First-principles data

AsBi$_3$P$_2$ [Cm] | r2SCAN+D3(BJ) (remark: doubtful: the cell and its end members may not have kept one structure) | mixing energy relative to AsP$_5$ and AsBi$_5$ in the Cm structure 45.25 meV/atom